DFT results

At the PBE level, Ga2InGdO6 in Cm shows a formation energy of -2.08 eV/atom. At the PBE level, WSeO6 in P4mm shows a formation energy of -1.06 eV/atom. According to PET-OMAD-S (machine-learned potential), ZnPbSSe in P-6m2 (remark: doubtful: it includes the strain energy of another functional's geometry) has a formation energy of -0.27 eV/atom. At the r2SCAN+rVV10 level, VGaS2Se2 in P2/m (remark: doubtful: it includes the strain energy of another functional's geometry) shows a formation energy of -0.62 eV/atom. At the PW91 level, YLaF6 in P2/m shows a formation energy of -4.12 eV/atom. At the PBEsol level, NbW3Si8 in C2/m (remark: doubtful: it includes the strain energy of another functional's geometry) shows a formation energy of -0.47 eV/atom. At the PET-OMAD-S (machine-learned potential) level, NbTa4C5 in I4/mmm shows a formation energy of -0.68 eV/atom. At the PBE level, Cd2HgS2Se in Imm2 shows a formation energy of -0.47 eV/atom.